DFT results

BaMn2SnO6 (space group P4/mmm, #123), under 1.5 GPa pressure | DFT-PBEsol | volume: 11.2 Å³/atom